Computed values

HSE06 gives oxygen vacancy with incorporated hydrogen near the interface between amorphous Al₂O₃ and the amorphous SiO₂ beneath it (0.6 Å into the a-Al₂O₃ from interface 1) (remark: one site in one model; one charge is only metastable; the passivant doesn't stay bonded at the defect; includes a wider rearrangement of the stack; its depth differs with its charge; this method missed its lab check) an E(+2/+1) − EV, with EV of amorphous Al₂O₃ of -1.23 eV.